DFT results

fluorinated m-HfO₂(1̄11) with 18.3 F/nm², reaction Hf(dmae)* + 3 F* → Hf vacancy + HfF3(dmae)(g) (dmae = 2-dimethylaminoethoxide) at a top Hf atom (originally bonded to already come out onto the surface, 6.3 Å from its site, and has 6 F), on a reconstructed surface, cell area 1.31 nm² / ωB97M-V//r2SCAN+rVV10 (remark: not checked against measurements; the surface has many rebuilt forms, and lower ones may exist; the surface is metastable, as it has a lower form) / energy required for desorption of the etch product: 3.44 eV
AlMe3/Ge(111):Cl with one Cl on every top Ge atom, adsorbed as the whole molecule, 0.80 per square nanometre / ωB97M-V//r2SCAN+rVV10 (remark: not checked against measurements; counts from the monomer, though the vapour can be largely dimers) / adsorption energy E_ads (negative = exothermic): -0.40 eV
amorphous In-Ga-Zn-O (In:Ga:Zn = 1:1:4), O atom (bonded to 1 Ga and 3 Zn; 2.73 Å from the defect) at interstitial H (charge -1; as H on metal; nearest metals Zn at 1.7 Å, In at 1.8 Å, Zn at 2.6 Å, Ga at 3.2 Å and Zn at 3.2 Å) / r²SCAN (remark: not checked against measurements; a learned potential made the glass; usually not the lowest form at this charge; without the cell's charged background, about 0.2 eV higher per unit of positive charge; with the core hole its sign may differ) / initial-state O 1s core-level binding energy shift relative to the O average in the defect-free film: 0.30 eV / initial-state contribution to the O 1s binding energy shift, referenced to the same atom with no defect present: 0.11 eV
isolated slab with 2 metal-atom layers built from bulk ferroelectric Pca21 Hf₀.₅Zr₀.₅O₂ in the (001) orientation, polar axis c, Hf and Zr in alternate planes, 1×2 cell, with 1 × (O²⁻ added on the positive face and O²⁻ taken off on the negative face) per 53 Å² cell, faces named by its polarization as cut / r2SCAN on r2SCAN+rVV10 geometries (remark: not checked against measurements; the film left that phase as it relaxed, and what it became depends on the search) / slab energy in excess of the bulk crystal divided by the total area of both surfaces: 1.227 J/m2 / total energy relative to the bulk m-phase (P21/c): 1068.3 meV per cation / vacuum level step across the film (positive-polarization side minus negative-polarization side): 0.00 eV
a-MoO₃ surface (4.1 OH nm⁻²) representing the native oxide of molybdenum, reaction C2H5O* → C2H4 + OH* at a full inhibitor layer of ethanol (bound by EtOH + OH* → C2H5O* + H2O; 3.4 per nm²), 1.46 nm² supercell / optB88-vdW//r2SCAN+rVV10 (remark: r2SCAN+rVV10 missed its lab check on layers' densities and losses; from a constrained structure, not a true saddle; one patch of a glass that a learned potential made) / activation barrier: 1.41 eV
gaseous GeMe3(SiMe3), name: trimethyl(trimethylsilyl)germane / binary-encounter-Bethe (BEB) theory on Hartree-Fock orbitals with an ωB97M-V threshold (remark: not checked against measurements) / peak electron-impact TICS: 24.5 Å² / electron energy E_max at peak ionization cross section: 69 eV
bimolecular gas-phase abstraction step CH₃ + Al(CH₃)₂Cl → CH₃Cl + Al(CH₃)₂ / ωB97X-D3(BJ) / entropy of reaction at 298 K and 1 bar: 0.5 J/(mol K) / ΔZPE_rxn: 14.8 kJ/mol
the reaction RuH* + H* → Ru* + H2* on Ru(0001) / harmonic transition-state theory on optB88-vdW//rev-vdW-DF2 (remark: the same calculation in rev-vdW-DF2 missed its lab check on barriers) / log10 of the forward rate constant in s⁻¹ at 200 °C, per site at unit coverages: 8.0 / log10 of the forward rate constant in s⁻¹ at 300 °C, per site at unit coverages: 9.1 / log10 of the forward rate constant in s⁻¹ at 400 °C, per site at unit coverages: 9.9 / log10 of the reverse reaction rate per site in s⁻¹ at unit coverages and 300 °C: 12.5
the gas-phase dissociation GaEt → Ga + C2H5 / B2GP-PLYP-D3(BJ)//ωB97X-D3(BJ) (remark: not checked against measurements) / bond strength (BDE, 0 K): 2.40 eV
ZrF₄ (β polymorph), (100) surface, ligand transfer F* + AlCl(CH3)2 → Cl* + AlF(CH3)2, which hands Cl to a top Zr atom (originally bonded to 6 F; already with 1 Cl in place of as many F), 1.54 nm² surface cell / RPBE//r2SCAN+rVV10 (remark: not checked against measurements) / ΔE_ads before reaction (negative if bound): -0.34 eV / reaction energy ΔE = E(separated products) − E(separated reactants): 0.77 eV / E(adsorbed products) − E(separated reactants): -0.12 eV / desorption energy of the volatile product: 0.89 eV / E_rxn for the most stable form of the surface found, isolated reactants to isolated products: 0.72 eV
amorphous Al₂O₃ film surface with an areal OH density of 7.2/nm², reaction O-H* + HfCl4 → O-HfCl3* + HCl, 1.11 nm² supercell / optB88-vdW//r2SCAN+rVV10 (remark: r2SCAN+rVV10 missed its lab check on barriers; one patch of a glass that a learned potential made; other bonds change too; the saddle may be that of another motion; the slab has a lower form) / apparent barrier (transition state vs. separated reactants): -1.52 eV
zinc blende indium phosphide (#216), Au on the In site, M_tot = 3 μ_B at q = +1, M_tot = 2 μ_B at q = 0 / r²SCAN (remark: the spin is unsure; a lower electronic state was found; one charge would lose its carrier to a band; such values missed their lab check) / photoluminescence linewidth at 0 K for recombination of a conduction-band electron with the defect in charge state +1: 0.11 eV
CH₃CH(CH₃)OH* → CH₃C(CH₃)OH* + H* on Mo(110) / rev-vdW-DF2 (remark: not checked against measurements) / ΔE of reaction with adsorbates at infinite separation: -0.20 eV
cubic Si (silicon) (#227), Mo interstitial at the 90° Shockley partial dislocation, Burgers vector 1/6⟨112⟩, line along ⟨110⟩, glide plane (111), core structure: glide set, with the double-period reconstruction, one defect per 15.4 Å of line / HSE06 on r2SCAN geometries (remark: the same calculation in r2SCAN missed its lab check) / dislocation binding energy of the defect with charge 0, positive if attractive: 0.37 eV / dislocation binding energy of the defect with charge +1, positive if attractive: 0.37 eV
an isolated pair of neutral Be and Ne atoms, lowest electronic state found, classical scattering by the repulsive part of the potential, by centre-of-mass energy / scalar-relativistic LDA (remark: not checked against measurements) / MTCS at 100 eV: 1.23 Å² / MTCS at 300 eV: 0.601 Å² / MTCS at 1000 eV: 0.198 Å² / MTCS at 3000 eV: 0.0626 Å²
TiN(100) (clean surface), inhibitor layer of butyltrihydroxysilane (bound by Si(nBu)(OH)3 → SiC4H11O3* + ½ H2), 1.78 nm² supercell / r2SCAN+rVV10 (remark: this method missed its lab check on layers' densities and losses; its electronic state is in doubt) / saturated surface coverage, with filling stopped when sites run out or the energy gain per further molecule is more than 1.6 eV below that of the first: 5.6 molecules per nm²
the gas-phase dissociative electron attachment e⁻ + AuBr3 → AuBr2⁻ + Br / r2SCAN-D4//ωB97X-D3(BJ) (remark: not checked against measurements) / thermochemical reaction threshold ΔE(0 K): -2.94 eV
gaseous Zn(CH2SiMe3), name: (trimethylsilylmethyl)zinc / ωB97M-V//ωB97X-D3(BJ) (remark: not checked against measurements) / adiabatic EA: 1.09 eV
single gas-phase pair of neutral Fe and Ge atoms, zero of energy at infinitely separated atoms, lowest electronic state obtained / scalar-relativistic PBE0 (remark: not checked against measurements) / energy relative to the separated atoms at R = 0.25 Å: 8739.1 eV / energy relative to the separated atoms at R = 0.3 Å: 5684.0 eV / energy relative to the separated atoms at R = 0.35 Å: 3908.8 eV / energy relative to the separated atoms at R = 0.4 Å: 2641.8 eV / energy relative to the separated atoms at R = 0.45 Å: 1821.9 eV / energy relative to the separated atoms at R = 0.5 Å: 1294.7 eV
amorphous oxide of In and Zn in the atomic ratio 1:3, O atom (bonded to 3 In and 1 Zn at 1.98 to 2.31 Å), sample 2, generated by quenching, no defect introduced / LAK on r2SCAN geometries (remark: such values missed their lab check; a learned potential made the glass; the sign means little, as η is near 1) / ¹⁷O NMR quadrupolar coupling parameter C_Q: 1.55 MHz
amorphous InGaZnO4 of low density (5.53 g/cm³), O atom (bonded to 1 Ga and 2 Zn; 3.10 Å from the defect) at interstitial H (charge +1; as a hydroxyl; nearest metals Ga at 2.4 Å, In at 2.7 Å, Ga at 2.8 Å, Zn at 2.9 Å and In at 3.5 Å) / LAK on r2SCAN geometries (remark: such values missed their lab check; a learned potential made the glass) / ¹⁷O NMR quadrupolar coupling parameter C_Q: 4.67 MHz
Zr in place of Hf at the head-to-tail 90° domain wall on (011) in polar orthorhombic (Pca21) HfO2, a twin that exchanges b and c, by the operation (a,c,b), charge 0, defect at (0.5, 0.5, 0) of the non-polar parent's cell, one defect per 74 Å² of wall, wall moving with oxygen staying in its cation tetrahedron / PBEsol on r2SCAN+rVV10 geometries (remark: not checked against measurements) / energy barrier for the domain wall to step through the defect in the easier direction: 0.057 eV / barrier to the wall stepping through the defect in the less favourable direction: 0.098 eV / overall energy barrier for the domain wall to pass the defect, easier direction: 0.122 eV / highest overall energy barrier for domain-wall motion past the defect in the harder direction: 0.123 eV / energy barrier for moving the defect-free domain wall over the same wall area: 0.079 eV
gaseous YCl3(NCMe), name: (acetonitrile)trichloroyttrium / ωB97M-V without VV10//ωB97X-D3(BJ) (remark: not checked against measurements) / average static electronic dipole polarizability: 16.4 Å^3
amorphous oxide of In and Ga in the atomic ratio 1:2, O atom (bonded to 1 In and 2 Ga at 1.80 to 2.11 Å), sample 2, generated by quenching, no defect introduced / LAK on r2SCAN geometries (remark: such values missed their lab check; a learned potential made the glass) / ¹⁷O NMR quadrupolar coupling parameter C_Q: -4.03 MHz
polar Pca2₁ Hf₀.₅Zr₀.₅O₂ with anion-site N at 6.25% and charge-compensating O vacancies at 3.12% of the O sites, cell and ions relaxed to zero stress, single Hf₁₆Zr₁₆O₅₈N₄ SQS cell, single-domain state, 1 along the long axis, 3 along P measured from the fluorite phase / HSE (remark: not checked against measurements; functionals disagree widely) / piezoelectric stress constant e33: -0.14 C/m2
gaseous GeCl2(OiPr)2 / PBE0-D3(BJ) / permanent dipole moment: 2.46 D / HOMO energy, E_HOMO: -8.43 eV / calculated ΔE_HOMO-LUMO: 7.32 eV / ZPE correction to the electronic energy: 525.4 kJ/mol / standard molar entropy at 298 K: 527 J/(mol K) / harmonic frequency of the strongest IR band: 1003 cm⁻¹
cubic Cu (copper) (#225), brittle cleavage on a (111) plane containing an interstitial helium layer, 4.52 He atoms/nm² (1 per 4 primitive surface cells), charge-neutral supercell, cleaved between atomic layers 2.06 Å apart / PBEsol on rescaled r2SCAN geometries (remark: not checked against measurements; the guests' form in the crystal is probably only metastable) / change in relaxed work of separation per He atom (bulk-to-surface segregation energy, negative if embrittling): -4.16 eV / relative change in relaxed work of separation with respect to the pure crystal: -92.3 % / energy per unit cross-sectional area to cleave into two relaxed surfaces: 0.254 J/m2
the transition state of the gas-phase silylation SiH(N(CH3)2)3 + SiH4 → CH3N(CH3)Si(N(CH3)2)(SiH3)N(CH3)CH3 + H2, singlet path / ωB97X-D3(BJ) / incipient H–H bond length: 1.08 Å / Mayer bond order of the nascent H–H bond: 0.33
S on P's site in free-standing monolayer phosphorene / rev-vdW-DF2 (remark: such values missed their lab check) / E(0/1+) - E_VBM: -0.02 eV / E_CBM - E(0/1+): 0.80 eV / vacuum-referenced (+1/0) charge transition level: -5.18 eV / E(1-/0) - E_VBM: 0.89 eV / E_CBM - E(1-/0): -0.11 eV / vacuum-referenced (0/-1) charge transition level: -4.26 eV
(001)-oriented SrRuO₃/P4mm-PbTiO₃/SrRuO₃ heterostructure with SrO-terminated electrodes under short-circuit boundary conditions, 17 cation planes thick, ending in TiO2, cubic perovskite SrRuO3 strained to fit the film, abrupt single-domain model, with Zr in place of all the outermost cations at its top interface / RPBE on r2SCAN+rVV10 geometries (remark: not checked against measurements; sensitive to spin; a band edge is near the Fermi level in r2SCAN+rVV10, so carriers may spill into the film; carriers spilled into the film in r2SCAN+rVV10, so barriers and fields reflect a pinned band edge, not the interface; such voltages were far off in lab checks, mostly with the wrong sign) / V_bi at D = 0 (top electron barrier minus bottom): -0.19 V
Y interstitial in carbon-doped oxide (SiCOH) with CH3:Si = 2:3, lowest-energy site per supercell, averaged over supercells / PBEsol on r2SCAN geometries (remark: not checked against measurements; the glass is a bond-switching model) / E(1+/2+) - E_VBM: 1.14 eV / E(0/1+) - E_VBM: 4.58 eV
amorphous SiO₂ film surface with an areal OH density of 4.1/nm², inhibitor layer of p-toluidine (bound by toluidine + OH* → C7H8N* + H2O), 1.45 nm² supercell / rev-vdW-DF2//r2SCAN+rVV10 (remark: r2SCAN+rVV10 missed its lab check on layers' densities and losses; one patch of a glass that a learned potential made; the full layer is unfavourable at 200 °C and 100 Pa; the slab has a lower form; this layer may not form) / saturated surface coverage, with filling stopped when sites run out or the energy gain per further molecule is more than 0.5 eV below that of the first: 3.4 molecules per nm²